DFT results

a-SiO2 with 4.1 surface OH sites per nm², gain peak (mostly the O-H stretch of hydrogen-bonded OH bonded to Si) in the infrared difference spectrum (after less before, reacting groups only, field normal to the surface, 20 cm-1 line width) of the step O-H* + SiMe3Cl → O-SiMe3* + HCl, cell area 1.5 nm² by r2SCAN+rVV10 (remark: such values missed their lab check in r2SCAN+rVV10; one small patch, and a learned potential made the glass; the product may have lower forms) -> harmonic normal-mode frequency 3586 1/cm